Simulation summary

Al3Nb (I4/mmm), pair made of a H interstitial defect and a missing Nb atom (H(i)–v(Nb)), D022 structure by RPBE + defect scattering theory (remark: not checked against measurements; only the initial slope, as a whole at.% may add far less; may not be converged with the cell's size) => residual resistivity in the dilute limit (averaged over directions) 74.4 μΩ cm per at.%